First-principles data

Sn diffusion along the Σ5 (210)[001] symmetric tilt grain boundary in fcc Rh by DFT-r2SCAN (remark: this method missed its lab check) -> Em(Sn_Rh–V_Rh) along [001] 1.59 eV, Em(Sn_Rh–V_Rh) along [12̄0] 2.07 eV, Sn interstitial/interstitialcy migration energy, [001] direction 1.30 eV, Sn interstitial/interstitialcy migration energy, [12̄0] direction 1.84 eV